[DFT (r2SCAN)] Cd5SSe4 (1 0 0) surface (No. 82), film 4.8 angstroms in thickness: electron affinity χ = 4.3 eV
[DFT (PBEsol)] PbFCl-type NdSF (0 0 1) surface, film 13.6 angstroms in thickness (remark: doubtful: the run may have ended in a false, metastable or unconverged electronic or spin state): WF = 5.6 eV
[DFT (PBEsol)] EuCuOSe (No. 129), Ce replacing Eu, substitution level 1/8: electronic DOS in a window of about ±0.4 eV centered on the Fermi energy = 1.495 states/eV per atom, spin polarization around the Fermi energy = 88.07 %, net spin magnetisation per cell = 43.53 μB, largest on-site spin moment = 6.149 μB
[DFT (PBEsol)] SnSi3 (1 0 0) surface (No. 59), H-capped slab of thickness 6.0 Å: computed smallest direct gap = 1.437 eV
[DFT (r2SCAN)] Sc2Pt2Ga3Al (Cm), (010) surface, 4.2 Å film: electronic DOS in a window of about ±0.2 eV centered on the Fermi energy = 0.689 states/eV per atom
[DD-RSH-CAM] Na2Pd3O4 (Immm): computed largest spacing between adjacent energy levels near the Fermi level = 2.762 eV, computed HOMO-LUMO energy gap ΔE_HL = 2.762 eV
[mBEEF] CsRbSr2Cl6 (No. 65) (remark: doubtful: the cell and its end members may not have kept one structure): alloy formation enthalpy from the P4/mbm parent compounds CsSrCl3 and RbSrCl3 = 2.277 meV/atom
[DFT (LDA)] USb (Fm-3m), (001) surface, 9.1 Å film: electronic DOS in a window of about ±0.2 eV centered on the Fermi energy = 4.522 states/eV per atom, spin polarization around the Fermi energy = 88.50 %, largest on-site spin moment = 2.275 μB